First-principles data

compound; symmetry; case; functional; remark; result
Pt-Ni-Al compound PtNi₃Al₄; I4/mmm, no. 139; (100)-oriented surface, 6.2 Å thin film; GGA-PBEsol; -; E_surf 1.64 J/m²
Ti9Ge2Te16; Cm; close pair; MACE-MPA-0 (machine-learned potential); doubtful: it includes the strain energy of another functional's geometry; E_int of the pair (< 0 for attraction) -0.033 eV